| compound | symmetry | theory | remark | formation energy referenced to the Ccce phases of AuSn4 and AgSn4 [meV atom⁻¹] |
|---|---|---|---|---|
| Ag-Au-Sn compound AgAuSn8 | C222 | PBEsol | doubtful: the cell and its end members may not have kept one structure | 0.349 |